At the HISS level, interstitial Ga near the interface of a-SiO₂ on a-InGaZnO₄ (interface model 2) (0.5 Å into the amorphous InGaZnO4 from interface 2, bonded to 5 O at charge +3, bonded to 1 In + 3 O at charge +1, Fermi level at the VBM of amorphous InGaZnO4, against α-Ga) (remark: one site in one model; includes a wider rearrangement of the stack; the defect moves or rebonds away from this site; its depth differs with its charge; a hybrid's energy for a metal is a doubtful reference; not checked against measurements) shows a formation energy (charge +3) of -10.00 eV.
At the LAK on r²SCAN geometries level, a Ga atom (bonded to 4 O; to 5 O without the defect; 2.24 Å from the defect) at an O vacancy (charge +2; the missing O was bonded to 2 Ga and 2 Zn; nearest metals Zn at 2.1 Å, Ga at 2.2 Å, Ga at 2.5 Å, Zn at 2.6 Å and Zn at 3.1 Å) in a-GaZnO (Ga:Zn = 1:2) (remark: such values missed their lab check; a learned potential made the glass; includes a lasting rearrangement of the glass) shows a quadrupole coupling C_Q of ⁷¹Ga of 21.7 MHz.
According to GGA-PBEsol, the band of the skeletal bend at C bonded to three C and Ru (mixed with the skeletal bend at Ru bonded to five C and two Si; the lower in wavenumber of 2 such; one mode per cell) at the reacting site after the step Si-H* + Ru(EtCp)(dmpd) → Si-Ru(EtCp)* + Hdmpd (dmpd = 2,4-dimethylpentadienyl) on H-passivated Si(100)-2×1 surface made up of H–Si–Si–H dimers (in-plane cell area of 1.2 nm²) (remark: not checked against measurements; the product may have lower forms; rough, from few k-points) has an infrared intensity (per cell, summed over both in-plane directions) of 6.3 km/mol.
At the DFT-LDA level, monoclinic (P21/c) Hf0.5Zr0.5O2 with Sr on 3.12% of the cation sites and W on 3.12% of the cation sites (stress-free, one quasi-random Hf15Zr15SrWO64 cell) (remark: not checked against measurements) shows an energy relative to the polar Pca21 phase of -35.5 meV per formula unit.